First-principles data

formula  case  functional  remark  transition level above valence band of 4H-SiC (+1/-1) [eV]
interstitial H near the interface of SiO2 on the polar faces of 4H-SiC  2.0 Å into the amorphous SiO2 from interface 2, the C face, (000-1), of 4H-SiC against SiO2, bonded to 1 O at charge +1, bonded to 1 C at charge -1  HISS  one site in one model; its depth differs with its charge; the same calculation in HSE06 missed its lab check  1.68